With r2SCAN, we obtain for monoclinic CaCoY (C2/m, #12) a mean Bader charge (Ca) of 1.11 e, a mean Bader charge (Y) of 0.64 e and a mean Bader charge (Co) of -1.75 e. With r2SCAN+U, we obtain for Ca2NbMoO6 (P21/c) a mean Bader charge (Ca) of 1.60 e, a mean Bader charge (Nb) of 2.83 e, a mean Bader charge (Mo) of 1.99 e and a mean Bader charge (O) of -1.34 e. Calculations on orthorhombic La6Si2Zn (Immm, #71) with r2SCAN yield a mean Bader charge (La) of 0.81 e, a mean Bader charge (Zn) of -1.68 e and a mean Bader charge (Si) of -1.58 e. With r2SCAN+rVV10, we obtain for C14H17BrN2 (P21) a mean Bader charge (C) of 0.01 e, a mean Bader charge (H) of 0.17 e, a mean Bader charge (N) of -1.13 e and a mean Bader charge (Br) of -0.73 e. Calculations on monoclinic AsPSb2 (Cm, #8) with r2SCAN+rVV10 yield a mean Bader charge (Sb) of 0.55 e, a mean Bader charge (As) of -0.45 e and a mean Bader charge (P) of -0.65 e. Calculations on tetragonal BiNi2O10Sr5 (I4/mmm, #139) with r2SCAN+U yield a mean Bader charge (Sr) of 1.58 e, a mean Bader charge (Bi) of 1.74 e, a mean Bader charge (Ni) of 1.45 e and a mean Bader charge (O) of -1.25 e. With r2SCAN, we obtain for orthorhombic ErLaO3 (Pnma, #62) a mean Bader charge (La) of 2.11 e, a mean Bader charge (Er) of 2.15 e and a mean Bader charge (O) of -1.42 e. With r2SCAN+rVV10, we obtain for rhombohedral BeCl6GeRb2 (R3m, #160) a mean Bader charge (Rb) of 0.90 e, a mean Bader charge (Be) of 1.72 e, a mean Bader charge (Ge) of 1.13 e and a mean Bader charge (Cl) of -0.77 e.